Computed values

Task: estimate the r2SCAN result for interstitial C at the Si-terminated NiSi2(111)/N-terminated TiN(111) coincidence interface (solute coverage 1 atom per 0.88 nm², 7:12 coincidence cell, 10.9° rotation, TiN strained -2.8% and -2.8%) (remark: not checked against measurements; an idealized interface, with no sites tried inside the TiN; the conductor would break within itself first; the fracture surfaces are metastable).
Answer: free-surface segregation energy from an interstitial site in bulk NiSi2 (negative if bound) (solute on the NiSi2 fracture surface) -2.62 eV

Task: estimate the harmonic transition-state theory on RPBE//rev-vdW-DF2 result for the Ir(acac)(CO)2* → Ir(CO)2* + acac* step on iridium (111) precovered with 15.5 Zn per nm² (1.61 nm² cell, acac: acetylacetonate) (remark: DFT didn't follow the whole path; may be too fast, as any rise to the separated fragments isn't counted).
Answer: log10 of the reaction probability per collision from the gas (300 °C) -22.8

Q: What does B2GP-PLYP-D3(BJ)//ωB97X-D3(BJ) give for the gas-phase dissociative electron attachment e⁻ + V(NtBu)H3 → V(NtBu)H2⁻ + H (remark: not checked against measurements)?
A: The thermochemical threshold energy at 0 K is 1.47 eV.

Task: estimate the r2SCAN+rVV10 result for a shorted capacitor of wurtzite AlN (0001) between CoAl(110) electrodes (8 cation planes thick, CsCl-type CoAl strained to fit the film, abrupt single-domain model, polarized from bottom to top, with one N vacancy in the outermost layer at the top interface, one per 42 Å², neutral cell) (remark: not checked against measurements).
Answer: distance from the emptied site to the nearest N (after relaxation) 2.99 Å, distance from the emptied site to the nearest Co (after relaxation) 2.94 Å and distance from the emptied site to the nearest Al (after relaxation) 1.67 Å

Task: estimate the HSE06 result for Ag on Al's site in YAG (Y3Al5O12) (space group Ia-3d) (on the 16a site with 6 O neighbours at a mean 1.92 Å, with the pure elements as reservoirs) (remark: not checked against measurements).
Answer: formation energy with Fermi level at valence band top (charge -2) 16.09 eV

Q: What does HSE06 give for N on O's site next to Y on Ti's site in anatase TiO2 (space group I41/amd) (in its lowest form at each charge) (remark: an unsure charge correction; the pair may not be bound; not checked against measurements)?
A: The change in formation energy at a hydrostatic volume change of +1.5% (charge -2, Fermi level at the valence band top) is -358 meV, the change in formation energy at +2% biaxial strain in the (001) plane (charge -2, Fermi level at the valence band top) is -512 meV and the change in formation energy at +1% strain under uniaxial stress along [100] in the most favourable orientation (charge -2, Fermi level at the valence band top) is -114 meV.

Task: estimate the r2SCAN+rVV10 result for a Si dangling bond back-bonded to two Si atoms and one O atom near the interface of the HfO2/nitrided SiO2/Si(001) stack (0.4 Å into the Si from interface 1, the upper (001) face of Si against SiO2, total charge 0, reaction: Si• + H2 → Si-H + H) (remark: one path at one site in one model; the same calculation in HSE06 missed its lab check).
Answer: reaction energy from separated reactants to separated products 1.00 eV

Q: What does PBEsol give for Ru-substituting Cu at the [001] symmetric tilt Σ5 (210) grain boundary in CsCl-type RuAl (area per solute atom of 1.19 nm²) (remark: not checked against measurements)?
A: The segregation energy from a substitutional site in bulk RuAl (negative if bound) (most stable site) is -0.01 eV.

Task: estimate the r2SCAN result for 1.56 at.% V-substituted Ge (Fd-3m, impurity density 6.8×10²⁰ cm⁻³) (neutral dopants on a regular lattice, r2SCAN cell of the dopant-free crystal, SOC off, L valley used for the CBM) (remark: not checked against measurements).
Answer: mean energy of the lowest minority-spin V d level in the conduction band (above the valence band edge) 1.78 eV, bottom of the lowest minority-spin V d level in the conduction band (above the valence band edge) 1.33 eV, top of the lowest minority-spin V d level in the conduction band (above the valence band edge) 2.39 eV, filling of the lowest minority-spin V d level in the conduction band 0.0 % and share on V of the lowest minority-spin V d level in the conduction band 29 %

Q: What does HSE06 on r2SCAN geometries give for an O atom (bonded to 1 In and 2 Ga; 2.17 Å from the defect) at an O vacancy (charge 0; the missing O was bonded to 1 In and 2 Ga; nearest metals Ga at 1.3 Å, Ga at 1.8 Å, In at 2.4 Å, Ga at 3.3 Å and Ga at 3.6 Å) in amorphous In-Ga oxide (In:Ga = 1:5) (remark: such values missed their lab check; a learned potential made the glass)?
A: The quadrupole coupling C_Q of ¹⁷O is 6.15 MHz.

Task: estimate the HSE06 result for near-interface N vacancy in Al2O3/Al0.25Ga0.75N(0001) (3.5 Å into the Al0.25Ga0.75N from interface 2, the N face, (000-1), of Al0.25Ga0.75N against Al2O3, at a site bonded to 4 Ga, Fermi level at the VBM of Al0.25Ga0.75N, against N2 molecules) (remark: one site in one model; not converged with the cell's size; not checked against measurements).
Answer: formation energy (charge +3) -1.52 eV

Q: What does LDA on r2SCAN+rVV10 geometries give for a free-standing (01-12)-cut membrane of corundum-structured Al2O3 (R-3c) comprising 8 cationic layers (indexed on a 4.8 × 4.8 × 13.0 Å cell, 2×2 supercell, clean, 1 La substituting for Al per 97 Å² cell in the second cation layer) (remark: not checked against measurements)?
A: The solution energy (taking up hexagonal La2O3 and giving off corundum) is 2.706 eV per La and the change on doping in the vacuum-level step (face near the dopants minus far face) is 0.15 eV.

Task: estimate the RPBE result for diffusive transport of nitrogen along the Σ5[001](210) symmetric tilt GB in tungsten (bcc) (remark: the same calculation in r2SCAN missed its lab check).
Answer: energy of the substitutional N above the most stable state of N there 0.87 eV and energy of the interstitial N above the most stable state of N there 0.00 eV

Task: estimate the r2SCAN on HSE06 geometries result for Ni replacing Si in Si2N2O (disilicon dinitride oxide) (space group Cmc2_1) (charge -1, spin 3/2, about C1 symmetry, nucleus: Ni with 1 O at 1.78 Å and 3 N at 1.87 to 1.88 Å, part of the defect and with the most spin) (remark: not checked against measurements).
Answer: quadrupole coupling eQVzz/h of ⁶¹Ni 18.7 MHz

Task: estimate the transition-state theory on ωB97M-V//r2SCAN+rVV10 result for the ligand transfer F* + HCOOH → HCOO* + HF, which hands HCOO to a top Al atom (originally bonded to 2 O and 2 F) on α-Al2O3(0001) slab with a fluorinated surface holding 10.2 F per nm² (in-plane supercell area: 1.37 nm2) (remark: r2SCAN+rVV10 missed its lab check on barriers; a lower path may exist; the starting site has a lower form).
Answer: log10 of the rate constant of crossing the barrier in s⁻¹ (from the adsorbed state, 150 °C) -1.0, log10 of the rate constant of crossing the barrier in s⁻¹ (from the adsorbed state, 250 °C) 1.7 and log10 of the rate constant of crossing the barrier in s⁻¹ (from the adsorbed state, 350 °C) 3.6

Q: What does r2SCAN give for the Ru-decorated Σ9 (114)[1-10] symmetric tilt grain boundary in fcc Cu (substitutional solute on the Cu site, 0.92 atoms nm⁻²) (remark: a lower structure may exist)?
A: The shortest Ru-Cu distance is 2.56 Å, the Bader charge of the Ru solute is -0.20 e and the expansion normal to the boundary, relative to the clean one is 0.01 Å.